Calculated properties

| compound | space group | method | bulk modulus [GPa] |
|---|---|---|---|
| monoclinic HfZrGe$_{2}$O$_{8}$ | Cm, monoclinic | MACE-MPA-0 (machine-learned potential) | 167 |